First-principles data

Formula & Case & Functional & Remark & Result \\
\hline
Bi segregant at the Ta-terminated Cu(111)/WC-type TaN(0001) coincidence interface & substituting on the most open Cu site, one solute atom per 0.66 nm², matched at 4:3 surface cells, rotated by 30°, TaN strained by -0.6% and -0.6% & r2SCAN & not checked against measurements; an idealized interface, with no sites tried inside the TaN & E_seg vs. substitutional solute in bulk Cu (E_seg < 0: segregation favored) -0.12 eV \\
the reaction CHCHCHCHC* → CHCHCHC* + CH* on Si-terminated C54-TiSi2(111) & - & r2SCAN+rVV10//rev-vdW-DF2 & not checked against measurements; the surface itself rearranges & reaction energy E_rxn, non-interacting separate adsorbates 0.09 eV \\
P segregant at the Ta-terminated Mo(110)/WC-type TaN(0001) coincidence interface & one solute atom per 1.05 nm², matched at 15:14 surface cells, rotated by 0.4°, TaN strained by 1.4% and -0.7% & PBEsol & not checked against measurements; an idealized interface, with no sites tried inside the TaN & minimum segregation energy over all sites, relative to a substitutional site in bulk Mo (negative if bound) -0.58 eV \\
Mg substituting for Mo at the (112)[1-10] symmetric tilt grain boundary in C11b MoSi2 & 4.89 solute atoms per nm² & r2SCAN + Landauer transport & this method missed its lab check on pure metals' clean boundaries; may not be converged; sensitive to the cell, as the crystal has few channels & increase in resistance-area product over the clean boundary -6.1 fΩ m²; Sharvin-corrected specific resistance 8.73 fΩ m²; mean probability of electron backscattering at the interface 53.2 %; Landauer conductance per unit cross-sectional area 0.06094 ×10¹⁵ S/m² \\